DFT results

| Compound | Case | Functional | Result |
|---|---|---|---|
| gas-phase abstraction by CH3 from Al(N(CH3)2)3, giving Al(CH3NCH2)(N(CH3)2)2 + CH4 | - | ωB97X-D3(BJ) | length of the reacting C–H bond in the first reactant 1.11 Å; Mayer's bond order for the reacting carbon-hydrogen bond in the first-listed reactant 0.95; Hirshfeld partial charge on the Al atom of the first reactant 0.58 e; C Hirshfeld charge (reaction site, first reactant) -0.07 e |
| pre-abstraction complex for Nb(CH3)3Cl2 + H → Nb(CH2)(CH3)2Cl2 + H2 (gas phase) | S = 1/2 | ωB97X-D3(BJ) | length of the C–H bond that is cleaved in the reaction 1.10 Å; C–H Mayer BO (bond cleaved in the reaction) 0.92; H–H distance (bond formed in the reaction) 3.22 Å; H–H Mayer bond order (bond formed in the reaction) 0.00 |
| gas-phase abstraction Rh(Me-amd)(CO)2 + NH2 → Rh(CH3NC(CH3)NCH2)(CO)2 + NH3 | Me-amd: N,N'-dimethylacetamidinate | ωB97X-D3(BJ) | length of the reacting C–H bond in the first reactant 1.10 Å; Mayer's bond order for the reacting carbon-hydrogen bond in the first-listed reactant 0.96; Hirshfeld partial charge on the Rh atom of the first reactant 0.22 e; C Hirshfeld charge (reaction site, first reactant) -0.07 e |
| the gas-phase abstraction Rh(MeCp)(chd) + Br → Rh(cyclo[CH2CHCHCHCHCH])(MeCp) + HBr | chd: 1,3-cyclohexadiene | ωB97X-D3(BJ) | length of the reacting C–H bond in the first reactant 1.11 Å; Mayer's bond order for the reacting carbon-hydrogen bond in the first-listed reactant 0.94; Hirshfeld partial charge on the Rh atom of the first reactant 0.33 e; C Hirshfeld charge (reaction site, first reactant) -0.08 e |
| reactant complex of the gas-phase abstraction Sc(Me-amd)3 + OH → Sc(CH3NC(CH3)NCH2)(Me-amd)2 + H2O | doublet; Me-amd: N,N'-dimethylacetamidinate | ωB97X-D3(BJ) | length of the C–H bond that is cleaved in the reaction 1.10 Å; C–H Mayer BO (bond cleaved in the reaction) 0.92; r_O–H (bond formed during the reaction) 3.42 Å; O-H MBO (bond formed on reaction) 0.00 |
| first-order saddle point along the gas-phase abstraction path from Ga(C2H5)3 + CF3 to Ga(CH3CH)(C2H5)2 + CHF3 | doublet PES | ωB97X-D3(BJ) | length of the breaking C–H bond 1.26 Å; Mayer bond order of the breaking C–H bond 0.61; forming C–H bond length 1.47 Å; C–H Mayer bond order (forming bond) 0.39 |
| abstraction reaction AlH(CH3)2 + Br → AlH(CH2)(CH3) + HBr in the gas phase | - | ωB97X-D3(BJ) | length of the reacting C–H bond in the first reactant 1.11 Å; Mayer's bond order for the reacting carbon-hydrogen bond in the first-listed reactant 0.93; Hirshfeld partial charge on the Al atom of the first reactant 0.55 e; C Hirshfeld charge (reaction site, first reactant) -0.32 e |
| gas-phase abstraction by CH3 from Ta(N(CH3)2)5, giving Ta(CH3NCH2)(N(CH3)2)4 + CH4 | - | ωB97X-D3(BJ) | length of the reacting C–H bond in the first reactant 1.11 Å; Mayer's bond order for the reacting carbon-hydrogen bond in the first-listed reactant 0.95; Hirshfeld partial charge on the Ta atom of the first reactant 0.73 e; C Hirshfeld charge (reaction site, first reactant) -0.07 e |
| the gas-phase abstraction In(CH3)3 + NH2 → In(CH2)(CH3)2 + NH3 | - | ωB97X-D3(BJ) | length of the reacting C–H bond in the first reactant 1.10 Å; Mayer's bond order for the reacting carbon-hydrogen bond in the first-listed reactant 0.95; Hirshfeld partial charge on the In atom of the first reactant 0.60 e; C Hirshfeld charge (reaction site, first reactant) -0.31 e |
| gas-phase abstraction Nb((CH3)3CN)(N(CH3)2)3 + OH → Nb(CH3C(CH2)(CH3)N)(N(CH3)2)3 + H2O | - | ωB97X-D3(BJ) | length of the reacting C–H bond in the first reactant 1.10 Å; Mayer's bond order for the reacting carbon-hydrogen bond in the first-listed reactant 0.96; Hirshfeld partial charge on the Nb atom of the first reactant 0.78 e; C Hirshfeld charge (reaction site, first reactant) -0.12 e |
| gas-phase abstraction step [Ir(EtCp)(CO)2] + CH3 → [Ir(cyclo[C(CH2CH2)CHCHCHCH])(CO)2] + CH4 | - | ωB97X-D3(BJ) | length of the reacting C–H bond in the first reactant 1.10 Å; Mayer's bond order for the reacting carbon-hydrogen bond in the first-listed reactant 0.97; Hirshfeld partial charge on the Ir atom of the first reactant 0.04 e; C Hirshfeld charge (reaction site, first reactant) -0.12 e |
| gas-phase abstraction Ir(MeCp)(chd) + Cl → Ir(cyclo[CH2CHCHCHCHCH])(MeCp) + HCl | chd: 1,3-cyclohexadiene | ωB97X-D3(BJ) | length of the reacting C–H bond in the first reactant 1.11 Å; Mayer's bond order for the reacting carbon-hydrogen bond in the first-listed reactant 0.93; Hirshfeld partial charge on the Ir atom of the first reactant 0.15 e; C Hirshfeld charge (reaction site, first reactant) -0.08 e |